Q: What does r²SCAN+rVV10 give for the band of the O-H stretch of weakly hydrogen-bonded OH bonded to three La (the lower in wavenumber of 2 such; one mode per cell) on hydroxylated hexagonal La2O3(0001), with 10.0 OH per nm² (1.2 nm² cell) (remark: such values missed their lab check in r2SCAN+rVV10; one of several forms of this termination)?
A: The harmonic frequency is 3719 cm⁻¹ and the ν̃_harm with H replaced by ²H is 2707 cm⁻¹.